First-principles data

When the (010) face of TaRhP [Pnma, #62] (5.6 Å thick film) is calculated with DFT-r2SCAN, the density of states within about 0.2 eV of the Fermi energy is 0.642 states/eV per atom.
When the (100) surface of EuIn4 [C2/m] (11.1 Å film) is calculated with DFT-PBEsol (remark: doubtful), the density of states within about 0.2 eV of the Fermi energy is 0.667 states/eV per atom.
When the (101) face of Ba2La4Sb3O2 [I4/mmm, #139] (9.7 Å thick film) is calculated with WC, the density of states within about 0.2 eV of the Fermi energy is 0.549 states/eV per atom.
We ran r²SCAN+SOC on the (101) face of BaScAs [P4/nmm, #129] (7.9 Å thick film) and found that its density of states within about 0.2 eV of the Fermi energy is 1.124 states/eV per atom.
We ran DFT-r2SCAN on the (010) surface of NbCuSn [Pnma] (5.8 Å film) and found that its density of states within about 0.2 eV of the Fermi energy is 0.551 states/eV per atom.
We ran DFT-HSE06 on the (101) surface of Nb4CoAs [P4/mcc] (7.8 Å film) and found that its density of states within about 0.2 eV of the Fermi energy is 0.544 states/eV per atom.
When the (110) face of HfTiTaPd [P4mm, #99] (9.1 Å thick film) is calculated with DFT-r2SCAN, the density of states within about 0.2 eV of the Fermi energy is 1.011 states/eV per atom.
When a two-dimensional (2D) nanosheet of PtSe4 [P21/c, #14] (number of layers: 1) is calculated with TM, the density of states within about 0.2 eV of the Fermi energy is 0.381 states/eV per atom.
When the (100) face of CaPd2Sb [Pnma, #62] (11.3 Å thick film) is calculated with DFT-r2SCAN, the density of states within about 0.2 eV of the Fermi energy is 0.535 states/eV per atom.
When Pt3Cu2 [R-3m, #166] is calculated with N12, the density of states within about 0.2 eV of the Fermi energy is 0.788 states/eV per atom.
When the (001) face of V5Al2 [C2/m, #12] (13.2 Å thick film) is calculated with DFT-HSE06, the density of states within about 0.2 eV of the Fermi energy is 0.652 states/eV per atom.
When Hf2CuGe2 [C2/m, #12] is calculated with r²SCAN+SOC, the density of states within about 0.2 eV of the Fermi energy is 0.381 states/eV per atom.
When IrIn2 [Fm-3m, #225] is calculated with optB88-vdW, the density of states within about 0.2 eV of the Fermi energy is 0.495 states/eV per atom and the ⟨v_F⟩ is 8.196 10⁵ m/s.
When the (11-20) face of MoNi2 [P6/mmm, #191] (10.1 Å thick film) is calculated with GAM, the density of states within about 0.2 eV of the Fermi energy is 1.240 states/eV per atom.
We ran r²SCAN+SOC on the (100) face of Y4SiSe3 [I4/mmm, #139] (8.6 Å thick film) (remark: doubtful) and found that its density of states within about 0.2 eV of the Fermi energy is 0.314 states/eV per atom.
When the (11-20) surface of IrB3 [P-6m2] (5.8 Å film) is calculated with SG4 (remark: doubtful), the density of states within about 0.2 eV of the Fermi energy is 0.413 states/eV per atom.
We ran HSEsol on the (10-11) face of PtAg [R-3m, #166] (7.2 Å thick film) and found that its density of states within about 0.2 eV of the Fermi energy is 0.645 states/eV per atom.
We ran DFT-HSE06 on Pt3SSe2Te3 [Cm] and found that its density of states within about 0.2 eV of the Fermi energy is 0.186 states/eV per atom.
When CrNi2 [I4/mmm, #139] is calculated with DFT-r2SCAN, the density of states within about 0.2 eV of the Fermi energy is 1.089 states/eV per atom and the ⟨v_F⟩ is 2.997 10⁵ m/s.
When TbScGe [I4/mmm] is calculated with HSE12s, the density of states within about 0.2 eV of the Fermi energy is 0.327 states/eV per atom, the near-E_F spin polarization is 51.94 % and the max. atomic spin moment m_s is 6.295 μB.
We ran r²SCAN+SOC on the (001) surface of Ag2In [Cmcm] (12.0 Å film) and found that its density of states within about 0.2 eV of the Fermi energy is 0.274 states/eV per atom.
When a (110) film of HfPd2In (about 10 Å thick, with Al for the outermost In) is calculated with DFT-r2SCAN, the density of states within about 0.2 eV of the Fermi energy is 0.522 states/eV per atom.
When the (110) face of Sc2PdAg [P4/mmm, #123] (7.0 Å thick film) is calculated with DFT (LDA) (remark: doubtful: the k-mesh, or the interpolation on it, may be too coarse), the density of states within about 0.2 eV of the Fermi energy is 0.994 states/eV per atom.
When the (10-10) surface of Hf2Mn3Ga [P63/mmc] (12.7 Å film) is calculated with HSEsol, the density of states within about 0.2 eV of the Fermi energy is 0.446 states/eV per atom, the near-E_F spin polarization is -15.62 % and the max. atomic spin moment m_s is 4.258 μB.
We ran DFT-r2SCAN on the (100) face of Ni7GaP2 [I4/mmm, #139] (5.4 Å thick film) and found that its density of states within about 0.2 eV of the Fermi energy is 0.569 states/eV per atom.
When Ta8Zn [I4/mmm, #139] is calculated with DFT-HSE06, the density of states within about 0.2 eV of the Fermi energy is 0.715 states/eV per atom.
We ran DFT-HSE06 on the (11-20) face of Ru2RhCoAl4 [R3m, #160] (4.2 Å thick film) and found that its density of states within about 0.2 eV of the Fermi energy is 0.393 states/eV per atom, its near-E_F spin polarization is -14.04 % and its max. atomic spin moment m_s is 1.928 μB.
When the (010) surface of Mo2C [Pnnm] (10.4 Å film) is calculated with HISS+SOC, the density of states within about 0.2 eV of the Fermi energy is 0.453 states/eV per atom.
When the (10-10) surface of Hf6GaSb2 [P-62m] (19.4 Å film) is calculated with DFT-r2SCAN, the density of states within about 0.2 eV of the Fermi energy is 0.663 states/eV per atom.
We ran PBEsol+SOC on the (110) surface of Ru2CoNi2Al5 [P4/mmm] (4.2 Å film) (remark: doubtful) and found that its density of states within about 0.2 eV of the Fermi energy is 1.038 states/eV per atom.
We ran DFT-r2SCAN on the (100) face of Pt2AgGa2 [P4/mbm, #127] (7.4 Å thick film) and found that its density of states within about 0.2 eV of the Fermi energy is 0.306 states/eV per atom.
When the (100) face of Ti3Ta [Imm2, #44] (4.2 Å thick film) is calculated with SOGGA, the density of states within about 0.2 eV of the Fermi energy is 1.537 states/eV per atom.